Calculated properties

Mo7Tc2Pb (Cmcm)
functional: r2SCAN+rVV10
formation energy: 0.06 eV per atom

tetragonal Mg$_{2}$ZnF$_{6}$ (P4$_{2}$/mnm, No. 136), (210) face
functional: r2SCAN
surface energy: 0.85 J/m²

rhombohedral Sr$_{8}$As$_{2}$Te$_{5}$ (R$\bar{3}$m, No. 166)
functional: r2SCAN+rVV10
volume: 36.1 Å³ per atom

trigonal Ti$_{13}$Se$_{8}$S$_{18}$ (P$\bar{3}$, No. 147)
functional: r2SCAN+rVV10
formation energy: -1.45 eV per atom

monoclinic Hf$_{2}$V$_{2}$Si$_{3}$ (P2$_{1}$/c, No. 14), (110) face
functional: r2SCAN
surface energy: 2.38 J/m²

cubic BaPdSe (P2$_{1}$3, No. 198)
functional: r2SCANh
formation energy: -1.38 eV per atom

In4SbAs3 (Pmn21), (010) surface
functional: r2SCAN+rVV10
ionization energy: 4.92 eV

trigonal Ru$_{3}$Zn (P$\bar{3}$m1, No. 164)
functional: r2SCAN
magnetic moment: 0.00 μB per atom

rhombohedral Au$_{7}$Hg (R$\bar{3}$m, No. 166), (01$\bar{1}$8) face
functional: r2SCAN
surface energy: 0.64 J/m²

orthorhombic Sr$_{3}$WN$_{4}$ (Pmn2$_{1}$, No. 31)
functional: r2SCAN+rVV10
formation energy: -1.17 eV per atom

potassium palladium iodide K6PdI4 (R-3c), (12-32) surface plane
functional: r2SCAN+rVV10
surface energy: 0.22 J/m²

rhombohedral ordered Ga$_{0.5}$Al$_{0.5}$GeSe (R3m, No. 160), (10$\bar{1}$1) face
functional: r2SCAN+rVV10
surface energy: 0.82 J/m²

monoclinic Ir$_{2}$Si (P2/m, No. 10)
functional: r2SCAN
shear modulus: 129 GPa
Young's modulus: 338 GPa

MoRu3 (P-6m2)
functional: r2SCAN
density: 11.82 g/cm³
energy above competing phases: 108 meV/atom
cohesive energy: 6.07 eV/atom
states at Fermi level: 0.97 per eV per atom

cubic Mg$_{12}$Pt$_{9}$Zn$_{4}$ (F$\bar{4}$3m, No. 216)
functional: r2SCAN
magnetic moment: 0.00 μB per atom

monoclinic SmBO$_{3}$ (C2/c, No. 15)
functional: r2SCAN
remark: 4f moments left out
magnetic moment: 0.00 μB per atom

orthorhombic Ca$_{5}$Mg$_{4}$V$_{6}$O$_{24}$ (Fddd, No. 70)
functional: HSE06
volume: 12.3 Å³ per atom

orthorhombic Ag$_{2}$HgSiO$_{4}$ (Fmm2, No. 42), (311) face
functional: r2SCAN
remark: perhaps lowered by a distortion
surface energy: 0.68 J/m²

monoclinic CsAg$_{7}$Bi$_{8}$F$_{32}$ (Cm, No. 8), (11$\bar{1}$) face
functional: r2SCAN
surface energy: 0.32 J/m²

monoclinic Li$_{4}$Sr$_{3}$Si$_{2}$N$_{6}$ (C2/m, No. 12)
functional: PBE0
magnetic moment: 0.00 μB per atom

orthorhombic YCdScTe$_{4}$ (Imma, No. 74)
functional: r2SCAN+rVV10
bulk modulus: 48 GPa

monoclinic NaYMnWO$_{6}$ (Pc, No. 7)
functional: HSE06
largest atomic moment: 4.16 μB
magnetisation: 0.00 T
lead of parallel spins over the best other order: -8 meV per magnetic atom

KRh2Sb2 (P4/nmm)
functional: r2SCAN+rVV10
energy of the cheapest swap of two unlike atoms: 2.01 eV

hexagonal Ta$_{2}$C (P6$_{3}$mc, No. 186), (0001) face
functional: r2SCAN
surface energy: 2.82 J/m²